monoclinic InGaZnO4 (IGZO) (P2/m), (Li_Zn + H_i) complex, Ga and Zn ordered in rows, charge +1, spin 1/2, about C1 symmetry, nucleus: Li with 1 H at 1.82 Å and 5 O at 1.85 to 2.21 Å, part of the defect, 2.01 Å from the atom with the most spin
functional: PBEsol on HSE06 geometries
⁷Li isotropic hyperfine coupling constant: -1.75 MHz
dipolar HFCC A_dip of ⁷Li (A∥ = A_iso + 2A_dip): 1.25 MHz
nuclear quadrupole coupling constant of lithium-7: -0.19 MHz
net unpaired spin inside the atomic Voronoi polyhedron: -0.003 electrons